compound; symmetry; system; theory; remark; result
ordered Sn₀.₂₅Si₀.₇₅; No. 164; -; GFN1-xTB (tight binding); -; mean atomic volume 24.1 Å^3/atom
Ca2VO3; Immm; -1.6% uniaxial strain along [010]; HSE06 hybrid DFT; -; magnetic moment 0.00 μB per atom
BaScSn; No. 129; -; HSE06 hybrid DFT; -; "density of states within about 0.2 eV of the Fermi energy 0.884 states/eV per atom; modulus of rigidity (Hill average) 17.05 GPa; Young's modulus (Voigt–Reuss–Hill average) 43.86 GPa; C11 72.61 GPa; C12 9.62 GPa; C13 27.33 GPa"
LaSc4P4As; Imm2; -; DFT (PBEsol); -; "density of states within about 0.4 eV of the Fermi energy 0.172 states/eV per atom; modulus of rigidity (Hill average) 53.96 GPa; Young's modulus (Voigt–Reuss–Hill average) 135.5 GPa; highest Γ-point phonon frequency of the simulation cell 359.7 cm-1; ΔE_mix vs. Immm La₅P₄As and Immm Sc₅P₄As 76.37 meV per atom; Poisson's ratio (Voigt–Reuss–Hill average) 0.256"
Ba₂CaH₆; No. 225; -; HSE06 hybrid DFT; without LO-TO splitting; highest Γ-point phonon frequency 1204 cm-1
ordered W₀.₇₅Mo₀.₂₅; No. 40; -; DFT (PBEsol); -; electrical resistivity at 300 K 15.4 μΩ·cm
LiCd₂InS₄; No. 121; -; DFT (PBEsol); -; effective mass of electrons 0.20 mₑ
Cd₆Se₃TeS₂; No. 157; -; DFT (PBEsol); -; "m_h* (harmonic average over directions) 0.233 mₑ; modulus of rigidity (Hill average) 15.42 GPa; Young's modulus (Voigt–Reuss–Hill average) 42.16 GPa; highest Γ-point phonon frequency of the simulation cell 274.1 cm-1; ΔE_mix vs. P3m1 Cd₂SeTe and P3m1 Cd₂SeS -4.215 meV per atom; Poisson's ratio (Voigt–Reuss–Hill average) 0.367"
LaNiAl2; Cmcm; -; DFT (PBEsol); without LO-TO splitting; highest Γ-point phonon frequency 354 cm-1
KRhO₂; No. 160; -; r2SCAN meta-GGA; -; lowest q = 0 optical phonon frequency ν_opt (minus sign if imaginary) 129.1 cm-1
MgScCoNi₃; No. 160; -; vdW-DF2; doubtful: it includes the strain energy of another functional's geometry; ΔE_mix vs. F4̄3m MgScNi₄ and F4̄3m MgScCo₄ 24.67 meV per atom
Fr₂Ga₂Bi₂O; No. 12; -; PET-MAD-S 1.6 (machine-learned potential); -; bulk modulus 20 GPa